Q: What does HSE06 hybrid DFT give for magnesium orthovanadate (Mg3V2O8) [Cmce, no. 64]?
A: The formation energy is -2.69 eV/atom.

Q: What does r2SCAN meta-GGA give for ScTiNi2 [P4/mmm, no. 123]?
A: The formation energy is -0.43 eV/atom.

Q: What does r2SCAN meta-GGA give for LuZrCoNiAl [Pmm2, no. 25]?
A: The formation energy is -0.45 eV/atom.

Task: estimate the WC result for Mg6SeSTe4 [Cm, no. 8] (remark: doubtful: it includes the strain energy of another functional's geometry).
Answer: formation energy -1.00 eV/atom

Task: estimate the DFT (PBEsol) result for Zr2AuGe2 [P4/mbm, no. 127].
Answer: formation energy -0.72 eV/atom

Task: estimate the HSE06 hybrid DFT result for HfTiAsP [P-6m2] (remark: doubtful: it includes the strain energy of another functional's geometry).
Answer: formation energy -1.30 eV/atom

Task: estimate the MACE-MPA-0 (machine-learned potential) result for Nb3V3Fe2 [Fmmm, no. 69].
Answer: formation energy 0.00 eV/atom

Task: estimate the r2SCAN meta-GGA result for CaIrSn [P-62m, no. 189].
Answer: formation energy -0.60 eV/atom

Task: estimate the DFT (PBEsol) result for GaNbO4 [Pnc2].
Answer: formation energy -2.39 eV/atom

Q: What does r2SCAN+D3(BJ) give for Ti2VS4Te2 [C2/m, no. 12]?
A: The formation energy is -1.18 eV/atom.

Q: What does rev-vdW-DF2 give for RhSb3S8 [R-3m, no. 166]?
A: The formation energy is -0.35 eV/atom.

Task: estimate the DFT (PBEsol) result for double perovskite LiLa2NbO6.
Answer: formation energy -3.12 eV/atom